CaPtZn2 (R3m) by PBEsol → lowest optical phonon at the zone centre (negative if imaginary) 70.46 cm⁻¹
Mg3RhAg2 (P4/mmm) by PBEsol → lowest optical phonon at the zone centre (negative if imaginary) 80.72 cm⁻¹
Ru2Rh3Pt4 (C2/m) by PET-MAD-S 1.6 (machine-learned potential) → lowest optical phonon at the zone centre (negative if imaginary) 105.5 cm⁻¹
Li4CuNBr2 (Immm) by PBEsol → lowest optical phonon at the zone centre (negative if imaginary) 74.52 cm⁻¹
ZrTaRu (I4mm) by MACE-MPA-0 (machine-learned potential) → lowest optical phonon at the zone centre (negative if imaginary) 136.6 cm⁻¹
Pd4Cu3Al2 (P-3m1) by PBEsol → lowest optical phonon at the zone centre (negative if imaginary) 86.05 cm⁻¹
CrRu2 (C2/m) by MACE-MPA-0 (machine-learned potential) → lowest optical phonon at the zone centre (negative if imaginary) 115.7 cm⁻¹
Fe4GaAl5 (P4/mmm) by PBEsol → lowest optical phonon at the zone centre (negative if imaginary) 94.62 cm⁻¹
BaPtZn (P-6m2) by MACE-MPA-0 (machine-learned potential) → lowest optical phonon at the zone centre (negative if imaginary) 66.31 cm⁻¹
Y6C2PS3 (C2/m) by MACE-MPA-0 (machine-learned potential) → lowest optical phonon at the zone centre (negative if imaginary) 114.0 cm⁻¹
Sn2GeSi (P2_1/m) by SevenNet-0+D3(BJ) (machine-learned potential) → lowest optical phonon at the zone centre (negative if imaginary) 39.63 cm⁻¹
Y2Ge3 (Immm) by PBEsol → lowest optical phonon at the zone centre (negative if imaginary) 88.37 cm⁻¹
CsCaInBr6 (P312) by PET-OMat-S (machine-learned potential) → lowest optical phonon at the zone centre (negative if imaginary) 24.65 cm⁻¹
CaOCl (C2/m) by rVV10 → lowest optical phonon at the zone centre (negative if imaginary) 95.72 cm⁻¹
YPdAuAg (I-4m2) by SevenNet-0 (machine-learned potential) (remark: doubtful: it relaxed to a cell whose proportions differ from the given one's by over 8%) → lowest optical phonon at the zone centre (negative if imaginary) 64.78 cm⁻¹
Mg2Cd3STe4 (Imm2) by PBEsol → lowest optical phonon at the zone centre (negative if imaginary) 27.03 cm⁻¹